- AgCuIn2S4 in I-42m: r²SCAN static dielectric constant ε0 11.6